First-principles data

Formula & Space group & System & Method & Remark & Result \\
\hline
amorphous SiO$_{2}$ bearing 4.1 fluorine atoms per square nanometer & - & C atom (bonded to N and 3 C; one of 2 alike) of intact adsorbed Mo(NtBu)2(NMe2)2, surface coverage 0.69 nm⁻² & r2SCAN ΔSCF on r2SCAN+rVV10 geometries & not checked against measurements; one small patch, and a learned potential made the glass; the surface is metastable, as it has a lower form & core-level C 1s binding-energy shift (relative to C bonded to N and 3 C in gaseous Mo(NtBu)2(NMe2)2) 0.78 eV; initial-state part of the C 1s shift (relative to C bonded to N and 3 C in gaseous Mo(NtBu)2(NMe2)2) 1.29 eV; final-state (screening) part of the C 1s shift (relative to C bonded to N and 3 C in gaseous Mo(NtBu)2(NMe2)2) -0.51 eV \\
dissociation of SiOC(CH$_{3}$)(CHC(CH$_{3}$)(O))* into acac* and Si* on Pt(111) & - & acac: acetylacetonate & rev-vdW-DF2 & - & oxygen-silicon distance in the activated complex (bond being broken) 2.33 Å; abs(ν$_{imag}$) at the TS, rigid slab 54 cm^-1; net Bader charge of the adsorbate at the transition state 1.08 e; ZPE correction to the forward barrier -0.03 eV \\
β-trisilicon tetranitride & P6$_{3}$/m, hexagonal & $\mathrm{Pb_{Si}}$, neutral defects, 1 × 10²⁰ cm⁻³, 300 K, RTA & PBEsol (partly with r2SCAN force constants) + T-matrix and Boltzmann transport & the same calculation in r2SCAN missed its lab check; this method makes the pure crystal's conductivity far too high & phonon frequency f_50 at 50% of the accumulated κ$_{ph}$ 5.9 THz; MFP at the 50% point of the phonon thermal conductivity accumulation function 32 nm \\
4H-SiC(0001), with one OH on each top Si atom & - & ordered monolayer of the aminosilane C14H16F17NSi (O-H* + R-SiMe2(NMe2) → O-SiMe2R* + HNMe2, R = 1H,1H,2H,2H-perfluorodecyl), 2.04 molecules per square nanometre, with 1 in the computational cell & rev-vdW-DF2 & not checked against measurements; on the hexagonally stacked one of this polytype's two terraces; the reference surface relaxed to a lower form & ΔE$_{rxn}$ per molecule (vs uncoated surface + gas, negative if favourable) -0.91 eV; area-normalised energy of reaction between the uncoated substrate and the vapour (negative when exothermic) -1.9 eV/nm² \\
freestanding Hf$_{0.5}$Zr$_{0.5}$O$_{2}$ membrane with (011) faces and 12 cation layers, derived from the polar oIII polymorph (Pca2_1) & - & adsorbate-free, polar along c, Hf and Zr ordered in alternate layers & r2SCAN+rVV10 & the same calculation in HSE06 missed its lab check; it may have no barrier to the lower form; only metastable; the k-mesh can miss a band edge & ionisation energy from the bulk band edge (polarisation's positive face) 5.00 eV; ionization energy from the bulk VBM at the negative polar surface 7.99 eV \\
gas-phase protolysis Sc(Me-amd)3 + HCl → Sc(Me-amd)2Cl + HMe-amd & - & HMe-amd: N,N'-dimethylacetamidine, Me-amd: N,N'-dimethylacetamidinate & r2SCAN-D4//ωB97X-D3(BJ) & the same calculation in ωB97M-V missed its lab check on transition metals' reaction enthalpies & enthalpy of reaction at 298 K -48.5 kJ mol⁻¹ \\
hexagonal tantalum diboride (TaB$_{2}$) & P6/mmm, hexagonal & O interstitial migration, O adjacent to 2 B at the highest saddle for diffusion parallel to the (001) plane & r2SCAN & the real crystal is probably full of vacancies, unlike this ideal one; rough, from a coarse k-mesh & relaxation volume 12.5 Å³ \\
fluorinated monoclinic HfO$_{2}$ (001) bearing 7.6 bridge-bonded F/nm², then modified by 5.7/nm² substitutions of 2 F for an O & - & recoil ejection of HfF from the surface, single trajectory, 7.658 eV kick to the whole HfF group along the outward normal (2 Hf-O and 5 Hf-F surface bonds, Hf 1.61 Å below the topmost atom), 1.06 nm² cell at 0 K, fragment taken as the kicked atoms with the ligands they carried, less any lost on the way & r2SCAN molecular dynamics & may be off, as the trajectory didn't conserve energy well & Δz of the departing fragment at 20.04 fs 0.53 Å; Δz of the departing fragment at 41.04 fs 1.02 Å; Δz of the departing fragment at 65.04 fs 1.50 Å; Δz of the departing fragment at 98.04 fs 2.04 Å; Δz of the departing fragment at 137.04 fs 2.51 Å; Δz of the departing fragment at 188.04 fs 3.02 Å \\
near-interface H_i at the GaAs(001)/pseudomorphic Al$_{0.25}$Ga$_{0.75}$As interface & - & 5.7 Å into GaAs from interface 1, bonded to 1 As + 1 Ga at charge +1 and to 1 Ga at charge -1 & TASK & one site in one model; a metastable level in HSE06; the same calculation in HSE06 missed its lab check & thermodynamic charge-state transition energy (+1/0) from the valence band top of GaAs 1.22 eV \\
cubic intermetallic OsAl & Pm$\bar{3}$m, cubic & Au diffusing by the vacancy mechanism, substitutional on the Al site, paired with V_Al & RPBE on r2SCAN geometries & the same calculation in r2SCAN missed its lab check; a lower, disordered structure isn't counted; an upper bound & activation energy of diffusion at a fixed vacancy concentration 3.23 eV \\
amorphous multicomponent oxide with In, Ga and Zn cations in a mole ratio of 1:1:2 & - & O atom (bonded to 1 Ga and 2 Zn; 3.90 Å from the defect) at an O vacancy holding one H (charge -1; as H on metal; the missing O was bonded to 2 In and 2 Zn; nearest metals Zn at 1.7 Å, Zn at 2.0 Å, In at 2.1 Å, In at 2.1 Å and In at 3.1 Å) & LAK on r2SCAN geometries & such values missed their lab check; a learned potential made the glass; it may ionize in a larger cell; metals trap two of the electrons, and in HSE06 such forms are almost never as stable as charge +1 & NQCC C_Q for ¹⁷O 4.12 MHz \\
transfer of one H atom from adsorbed cyclo[C(CHCH$_{2}$)CHCHCHCH] to the surface, giving cyclo[C(CHCH$_{2}$)CCHCHCH]*, on the aluminum-terminated (100) facet of NiAl & - & - & RPBE//rev-vdW-DF2 & not checked against measurements & energy change of the surface reaction, each species adsorbed on its own 0.25 eV \\
tetragonal HfO$_{2}$:Al,W (P42/nmc, 12.5% Al and 6.25% W relative to all cations) & - & zero pressure, one Hf$_{26}$Al$_{4}$W$_{2}$O$_{64}$ SQS & PBEsol & not checked against measurements; the tetragonal cell is distorted, and is tetragonal only on average & mean electronic dielectric constant 5.06 \\
the reaction Ru(Me-amd)2(CO)2* → Ru(Me-amd)(CO)2* + Me-amd* on Ru(0001) precovered with 13.2 Al per nm² & - & 1.59 nm² cell, Me-amd: N,N'-dimethylacetamidinate & RPBE//rev-vdW-DF2 & the surface itself rearranges; the search may have missed a lower arrangement of the layer; the clean surface was searched harder than the layer; DFT didn't follow the whole path; it binds differently on the clean surface & coverage-induced shift of the transition-state energy from its clean-surface value, both relative to the gas phase 1.43 eV \\
AlN & F-43m & in tension along [110], other stresses relaxed & r2SCAN & - & transverse strain perpendicular to the loading direction and to [001] at 15% tensile strain 2.5 %; transverse strain perpendicular to the loading direction and to [001] at 17.5% tensile strain 2.7 %; transverse strain perpendicular to the loading direction and to [001] at 18.6% tensile strain 2.7 %; transverse strain perpendicular to the loading direction and to [001] at 20% tensile strain 2.6 % \\
surface reaction Si$_{2}$H$_{6}$(a) → 2 SiH$_{3}$(a) on Si-terminated TaSi$_{2}$ (10$\bar{1}$2) precovered with 9.2 Cl per square nanometre & - & A = 1.53 nm² & harmonic transition-state theory on rev-vdW-DF2 & this method missed its lab check on clean surfaces' barriers; the layer has a lower arrangement that the search missed; the surface itself rearranges; counts from the reactant's rearranged layer; the top may be too high, as its layer is in a higher form than the reactant's; may include a further rebuilding of the surface; the layer is metastable; only an estimate, as no saddle converged & decadic logarithm of the reactive sticking coefficient at 300 °C in the absence of blocking by the layer -27.6 \\
bare Ta(110) surface & - & C atom (in C3H7O; bonded to 3 H and C; one of 2 alike) of reacted iPrOH (split into C3H7O (on Ta) and H (on Ta)), surface coverage 0.81 nm⁻² & r2SCAN on r2SCAN+rVV10 geometries & other products may be lower & Bader atomic charge q(C) in the electronic ground state 0.01 e; Q$_{Bader}$ of C (final state, incl. core-hole charge) -1.15 e; gain in QTAIM electron population of the adsorbate due to the core hole (exaggerates the charge transfer) 0.34 \\
bare (10$\bar{1}$0) surface of GaN & - & ordered monolayer of the phosphonic acid C6H7O3P (R-PO(OH)2 → RPO3H* + H*, R = phenyl, H* on a surface anion), 3.04 molecules per square nanometre, with 1 in the computational cell & rev-vdW-DF2 & not checked against measurements; protons moved, so the layer isn't quite the equation's product & ΔE$_{rxn}$ per molecule (vs uncoated surface + gas, negative if favourable) -5.39 eV; area-normalised energy of reaction between the uncoated substrate and the vapour (negative when exothermic) -16.4 eV/nm² \\
gaseous TaO(OMe)3 & - & name: trimethoxooxotantalum & binary-encounter-Bethe (BEB) theory on G0W0 levels//ωB97X-D3(BJ) & not checked against measurements & total electron ionization cross section at 12 eV 0.438 Å²; total electron ionization cross section at 15 eV 2.32 Å²; total electron ionization cross section at 20 eV 6.52 Å²; total electron ionization cross section at 30 eV 12.9 Å²; total electron ionization cross section at 50 eV 18.6 Å²; total electron ionization cross section at 70 eV 20.3 Å² \\
polar orthorhombic (Pca21) ZrO2 with La on 12.5% of the cation sites and Mo on 6.25% of the cation sites & - & stress-free, one quasi-random Zr26La4Mo2O64 cell, uniform polarization reversal through the tetragonal structure & r2SCAN & not checked against measurements; the tetragonal structure is distorted & total energy change on polarization reversal with the dopant configuration frozen -16.3 meV per formula unit; half of the polarisation reversal 2P_s along the c-axis 33.7 μC/cm² \\
reactant complex of the gas-phase insertion TaH3Cp2 + SiHCl → TaH2(SiH2Cl)Cp2 & - & spin singlet & PW6B95-D3(BJ)//ωB97X-D3(BJ) & not checked against measurements & H(298 K) − ΣH(free reactants, 298 K) -110.5 kJ mol⁻¹ \\
originally adsorbate-free Si(111) in the (2×2) adatom/rest-atom reconstruction, with 7.8 Cl nm⁻² added by adsorption & - & reaction HCl(g) → Cl(surface) + 1/2 H2(g), cell area 1.53 nm² & rev-vdW-DF2//r2SCAN+rVV10 & r2SCAN+rVV10 missed its lab check on metals; a rebuilt layer, which a real surface needn't reach & mean ΔE$_{rxn}$ from zero up to this coverage -1.64 eV \\
amorphous multicomponent oxide with In, Ga and Zn cations in a mole ratio of 2:1:2 & - & In atom (neighbours O at 2.06, 2.11, 2.19, 2.26, 2.29 and 2.49 Å; nearest metal Ga at 2.86 Å; 5.68 Å from the defect) at an O vacancy holding one H (charge 0; as H on metal; the missing O was bonded to 2 In and 1 Zn; nearest metals Zn at 1.8 Å, In at 2.2 Å, In at 2.3 Å, Zn at 2.9 Å and Ga at 3.5 Å) & LAK on r2SCAN geometries & a learned potential made the glass; it may ionize in a larger cell; this form is never the stable one in HSE06 & s-orbital spin population in the atom's PAW sphere 0.006 electrons; p spin population ρ$_{p}$ inside the atom's PAW sphere 0.005 electrons; on-site d spin population (PAW sphere) 0.002 electrons \\
first transition state in the aqueous cleavage of the Ga-O bond of Ga(OH)2(H2O)-OGa(OH)2(H2O) (a cluster model of Ga2O3) by oxalic acid & - & 3 further explicit waters, etchant at 1 mol/L, a path on which the metal first binds the new group; at this point: Ga-O forms & B3LYP-D4/C-PCM & - & forming Ga–O bond distance 2.353 Å \\
Si-doped Ir Σ5 (210)[001] symmetric tilt grain boundary (fcc) & - & 0.83 nm² per solute atom & r2SCAN & only its sign was checked against measurements; the fracture surfaces are metastable & ΔW$_{sep}$ per solute atom (Rice-Wang), solute at the most stable site of either fracture surface, negative for embrittlement -0.69 eV; ΔW$_{sep}$ per unit area with the solute on its preferred fracture surface, at the most stable site -0.13 J/m^2 \\
the reaction Rh(MeCp)(chd)* → Rh(cyclo[C(CH2)CHCHCHCH])(chd)* + H* on Rh(111) precovered with 7.6 CO per nm² & - & 1.57 nm² cell, chd: 1,3-cyclohexadiene & harmonic transition-state theory on rev-vdW-DF2 & this method missed its lab check on clean surfaces' barriers; may be too fast, as any rise to the separated fragments isn't counted & decadic logarithm of the forward rate coefficient in s⁻¹ at 200 °C 10.2; decadic logarithm of the forward rate coefficient in s⁻¹ at 300 °C 10.6; decadic logarithm of the forward rate coefficient in s⁻¹ at 400 °C 11.0 \\
β-gallium sesquioxide & C2/m, monoclinic & $\mathrm{Ca_{Ga}}$–$\mathrm{V_{Ga}}$ center, Ga sites with 4 O ligands, mean bond length 1.84 Å, and 6 O ligands, mean bond length 2.00 Å, net spin moment 1 μB when the charge is +1 and 2 μB when it is 0 & HSE06 & the same atoms are lower as another defect; the spin is unsure; may be a broken-symmetry spin state; such values missed their lab check & full width at half maximum of the emission band at 0 K for electron capture at charge +1 0.53 eV \\
aqueous oxidation of the Ge-H bond of GeH$_{3}$-H by H$_{2}$O$_{2}$ with F⁻ & - & one-step oxidation mechanism, with 3 additional explicit waters, etchant as a preformed complex at 1 M & LC-ωPBE-D3(BJ)/SMD//B3LYP-D4 & this method missed its lab check & relative Gibbs energy of the pre-reactive complex (25 °C, separated reactants as zero) 17.6 kJ mol⁻¹; ΔG$_{TS}$ relative to separated reactants, Ge-O formation, H-O formation, Ge-H scission, O-O scission and H transfer, 25 °C 186.3 kJ mol⁻¹; ΔG(separated reactants → product complex) at 25 °C -337.3 kJ mol⁻¹ \\
Pca2₁ HfO$_{2}$ with 6.25% Er on cation sites, compensated by vacancies on 1.56% of O sites & - & (001) film, +2% biaxial strain, Hf$_{30}$Er$_{2}$O$_{63}$ SQS cell, homogeneous polarization switching with polar and spacer layers interchanged & LDA & not checked against measurements & total energy change on polarization reversal with the dopant configuration frozen 10.7 meV per formula unit; half of the polarisation reversal 2P_s along the c-axis 46.3 μC/cm² \\
reaction Ta(NH2)(Cp)* → Ta(NH2)* + (Cp)* on N-terminated ε-TaN(10-11) & - & - & RPBE//rev-vdW-DF2 & the saddle has no imaginary mode on a rigid slab; the surface itself rearranges & forward activation barrier from the adsorbed reactant 2.25 eV \\
bare Co(0001) surface & - & surface Co atom (bonded to 9 Co, and to Ta of the adsorbate; 0.2 Å below the adsorbate-free surface's top heavy atom) beside the adsorbed product of the step TaCl5 → TaCl4* + Cl*, surface coverage 1.19 nm⁻² & r2SCAN ΔSCF on r2SCAN+rVV10 geometries & its lab check passed, but had no case like this; its calibration, in a metal, may not carry over; the product may have lower forms; about the mean of a spin-split line & Co 2p3/2 binding energy (referenced to the Fermi level, calibrated to one measured line) 778.71 eV \\
gas-phase proton-transfer reaction BH$_{2}$Br + H$_{2}$ → BH$_{3}$ + HBr & - & - & ωB97X-D3(BJ) & - & entropy change of the reaction at 298 K and 1 bar 10.5 J/(mol K); zero-point energy correction to the reaction enthalpy 4.2 kJ mol⁻¹ \\